Simulation summary

With GGA-PBEsol, we obtain for TaTiCo6 (Pmm2) a net moment of 0.6 μB per atom.
Calculations on V2Au3 (P4/nmm) with HSE (remark: doubtful: the cells may be in different spin or electronic states, so their differences needn't come from the stated change) yield a net moment of 0.6 μB per atom.
With r²SCAN, we obtain for a (001) film of Ti2Co (about 10 Å thick ({100} on the underlying cubic axes), with V for the outermost Ti) a net moment of 1.0 μB per atom.
Calculations on the (11-20) surface of Ir2CoAl (P3m1) (4.1 Å film) with DFT-LDA yield a net moment of 0.3 μB per atom.
With GGA-PBEsol, we obtain for the (1 0 0) face of MgCe2Cu2 (P4/mbm) (3.9 Å film) a net moment of 0.5 μB per atom.
Calculations on orthorhombic perovskite SmRhO3 with r2SCAN-L yield a net moment of 1.0 μB per atom.
Calculations on the (1 0 0) face of Sr2MnTeO6 (I4/m) (11.2 Å film) with optPBE-vdW (remark: not the ground state) yield a net moment of 0.4 μB per atom.
Calculations on uranium sesquinitride (P-3m1) with PBEsol+SOC yield a net moment of 0.5 μB per atom.